Calculated properties

| Formula | Symmetry | Theory | Result |
|---|---|---|---|
| Y3RuO6 | R-3 | DFT (r2SCAN) | Y RMS displacement per axis at 298 K 0.063 angstrom; Ru RMS displacement per axis at 298 K 0.052 angstrom; O RMS displacement per axis at 298 K 0.076 angstrom |
| WLa2O6 | P2_12_12_1 | DFT (r2SCAN) | La RMS displacement per axis at 298 K 0.077 angstrom; W RMS displacement per axis at 298 K 0.067 angstrom; O RMS displacement per axis at 298 K 0.096 angstrom |